Computed values

We ran DFT-LDA on IrCoGe2Si2 (space group No. 12) and found that its density of states within about 0.4 eV of the Fermi level is 0.384 states/eV per atom.

When tantalum replacing calcium (12-fold site) in Ca3Zn2Ga9 (space group No. 12) (1 of 6 replaced) is calculated with r²SCAN+SOC, the density of states within about 0.4 eV of the Fermi level is 0.301 states/eV per atom.

We ran DFT (r2SCAN) on CdBi2 (space group No. 98) (remark: doubtful) and found that its density of states within about 0.4 eV of the Fermi level is 0.256 states/eV per atom.

We ran DFT (PBEsol) on chromium replacing titanium (site 2 of 2) in HfTi2RuO8 (space group No. 47) (1 of 6 replaced) (remark: not the ground state; doubtful: the cell isn't fully relaxed) and found that its density of states within about 0.4 eV of the Fermi level is 0.380 states/eV per atom, its spin polarisation near the Fermi level is -8.86 %, its net spin moment of the cell is 7.368 μB and its largest spin moment on one atom is 2.151 μB.

We ran DFT (r2SCAN) on iridium replacing platinum in A15 Mo3Pt (space group No. 223) (doped with 12.5% iridium) (remark: doubtful) and found that its density of states within about 0.4 eV of the Fermi level is 0.999 states/eV per atom.

When CoPt2Pd (space group P4/mmm) is calculated with DFT (r2SCAN), the density of states within about 0.4 eV of the Fermi level is 0.920 states/eV per atom, the spin polarisation near the Fermi level is -38.44 % and the largest spin moment on one atom is 2.243 μB.

When a neutral missing yttrium atom (next to 3 In, 3 Sn and 2 Y) in Y10In3Sn3 (space group No. 189) (32-atom supercell) is calculated with MS1, the density of states within about 0.4 eV of the Fermi level is 0.909 states/eV per atom.

When Fe substituting for Ir in IrCo6 (space group P-6m2) (16.7% Fe) is calculated with DFT (r2SCAN), the density of states within about 0.4 eV of the Fermi level is 0.854 states/eV per atom, the spin polarisation near the Fermi level is -58.59 % and the largest spin moment on one atom is 2.861 μB.

We ran BEEF-vdW on a neutral missing silicon atom (site 3 of 4) in W3Ti5Si8 (space group No. 25) (32-atom supercell) and found that its density of states within about 0.4 eV of the Fermi level is 0.649 states/eV per atom.

We ran MGGAC on TiTaSn4 (space group No. 140) and found that its density of states within about 0.4 eV of the Fermi level is 0.581 states/eV per atom.

When Y6Ge2Se3S (space group No. 2) is calculated with r²SCAN-L, the density of states within about 0.4 eV of the Fermi level is 0.293 states/eV per atom.

When BaCa2Ni3Sn3Ge6 (space group No. 42) is calculated with BLYP, the density of states within about 0.4 eV of the Fermi level is 0.399 states/eV per atom.

We ran r²SCAN+SOC on a neutral C-on-N antisite (site 2 of 4) in Zr3Nb5C4N4 (space group P1) (32-atom cell) and found that its density of states within about 0.4 eV of the Fermi level is 0.320 states/eV per atom.

We ran DFT (PBEsol) on Fe3Ni20B6 (space group Fm-3m) and found that its density of states within about 0.4 eV of the Fermi level is 0.767 states/eV per atom, its spin polarisation near the Fermi level is -25.31 % and its largest spin moment on one atom is 3.105 μB.

We ran hybrid DFT (HSE06) on a neutral missing palladium atom in LaPdAgSn2 (space group No. 129) (30-atom supercell) and found that its density of states within about 0.4 eV of the Fermi level is 0.363 states/eV per atom.

When Rh3CoAl4 (space group No. 123) is calculated with DFT (PBEsol), the density of states within about 0.4 eV of the Fermi level is 0.328 states/eV per atom, the spin polarisation near the Fermi level is 6.68 % and the largest spin moment on one atom is 0.326 μB.

When a neutral W vacancy (next to 8 W) in W7Mo (space group Im-3m) (32-atom cell) is calculated with SG4, the density of states within about 0.4 eV of the Fermi level is 0.482 states/eV per atom.

We ran r²SCAN+D4 on a neutral missing aluminum atom (4-fold site) in LaGaAl3 (space group No. 107) (45-atom supercell) and found that its density of states within about 0.4 eV of the Fermi level is 0.444 states/eV per atom.

We ran DFT (r2SCAN) on LuLi4Ag (space group No. 191) and found that its density of states within about 0.4 eV of the Fermi level is 0.540 states/eV per atom.

We ran DFT (PBEsol) on silver replacing magnesium in MgYRh (space group No. 62) (1 of 8 replaced) and found that its density of states within about 0.4 eV of the Fermi level is 0.490 states/eV per atom.

We ran DFT (PBEsol) on Ni substituting for Co in MnCo2Ge (space group Fm-3m) (1 in 16) and found that its density of states within about 0.4 eV of the Fermi level is 0.445 states/eV per atom, its spin polarisation near the Fermi level is 35.96 % and its largest spin moment on one atom is 3.066 μB.

When a neutral missing selenium atom in Nb2Pt3S8Se2 (space group No. 164) (45-atom supercell) is calculated with r²SCAN+D3(BJ) (remark: doubtful: the cells may differ in a second way, such as a distortion that only some of them made, so their differences needn't come from the stated change), the density of states within about 0.4 eV of the Fermi level is 0.292 states/eV per atom.

When silver replacing gold (next to 2 Au, 2 In and 3 Sn) in Au4InSn2 (space group No. 55) (1 of 16 replaced) is calculated with AM05 (remark: doubtful), the density of states within about 0.4 eV of the Fermi level is 0.314 states/eV per atom.

When CaFeCoC2 (space group No. 119) is calculated with TM, the density of states within about 0.4 eV of the Fermi level is 0.421 states/eV per atom.